Computed values

Crystal  Space group  Case  Theory  Remark  Result
ZrRuRhGa  F-43m  -  HSEsol  -  bulk modulus 227 GPa
tetragonal BiTe3  P4/mmm  -  r2SCAN  -  mean Fermi velocity 11.67 10⁵ m/s
hexagonal Ti3Zr3Si2P  P-62m  -  PET-OMat-S (machine-learned potential)  -  lowest optical phonon at the zone centre (negative if imaginary) 159.0 cm⁻¹
trigonal Pd2ZrO6  P-31m  -1% [1-100] uniaxial strain  SevenNet-l3i5 (machine-learned potential)  -  volume 11.8 Å³/atom
tetragonal ZnRu2V  P4/mmm  under 12 GPa  vdW-DF3-opt2  -  volume 12.7 Å³/atom
hexagonal Pd2Ge  -  (0001)-plane biaxial strain: +3%  HSE06  -  computed band gap 0.00 eV
tetragonal ZnAuZr  I4mm  -  PBEsol  -  bulk modulus 134 GPa
BaSr3AsBiO  I4mm  -  SevenNet-l3i5 (machine-learned potential)  -  elastic Debye temperature 195.2 K
tetragonal ordered NaAl0.5Ga0.5Se2  I-42m  -  r2SCAN  -  volume 23.1 Å³/atom
rhombohedral ordered InAs0.2Sb0.8  R3m  -  LDA  -  volume 32.5 Å³/atom
monoclinic NbScSrBaO6  Cm  -  LDA  doubtful  hole mass (harmonic mean over directions) 1.795 m_e
orthorhombic CrB4  Immm  +1.6% biaxial (001) strain at constant perpendicular cell length  PBEsol+DMFT  -  largest lasting moment of a d shell in the paramagnet 0.050 μB; largest instantaneous moment of a d shell 1.792 μB; mass enhancement of the quasiparticles 1.111
monoclinic RuHfI2Br4  C2/m  -  PET-MAD-S 1.6+D3(BJ) (machine-learned potential)  -  shear modulus (Hill average) 7.40 GPa; Young's modulus (Hill average) 19.06 GPa; highest zone-centre vibration of the computed cell 231.6 cm⁻¹; Poisson's ratio (Hill average) 0.287
NiCo2Pt  P4/mmm  -  PBEsol  -  longitudinal speed of sound in a polycrystal 5.563 km/s; transverse speed of sound in a polycrystal 3.067 km/s; elastic Debye temperature 447.9 K
tetragonal CrTa3  P4/mmm  (100)-plane biaxial strain: -2%  MS1  -  density of states within about 0.2 eV of the Fermi level 1.070 states/eV per atom; mean Fermi velocity 4.941 10⁵ m/s; energy relative to the unstrained cell 10.68 meV/atom; mean in-plane stress, positive in tension -5.478 GPa
tetragonal Co2LaGe2  I4/mmm  -  rev-vdW-DF2  -  density of states within about 0.2 eV of the Fermi level 0.884 states/eV per atom
monoclinic In2ZnTe2Se2  C2  -  HSE06  -  volume 31.2 Å³/atom
HfTi2SiC4  P3m1  +0.8% biaxial strain in the (0001) plane  TM  -  energy relative to the unstrained cell 1.092 meV/atom; mean in-plane stress, positive in tension 1.703 GPa
tetragonal SnCd3Se4  I-42m  +1% [100] uniaxial strain  MACE-MPA-0 (machine-learned potential)  -  volume 32.6 Å³/atom
MgCaO2  R-3m  -2.4% biaxial strain in the (0001) plane, other dimensions held  PBEsol  -  static dielectric constant 12.0
Si5CGe4  R3m  -3% uniaxial strain along [0001], other dimensions held  WC  -  density of states within about 0.2 eV of the Fermi level 0.077 states/eV per atom
trigonal Cd2MgS3  P3m1  (0001)-plane biaxial strain: +3.6%  GW (G0W0 from PBE)  -  computed band gap 2.29 eV
monoclinic La3P2  C2/m  -  LDA  -  density of states within about 0.4 eV of the Fermi level 0.878 states/eV per atom
tetragonal ordered LiMg0.5Hg0.5Sb  P-4m2  -  PBEsol  without LO-TO splitting  highest zone-center phonon frequency 313 cm-1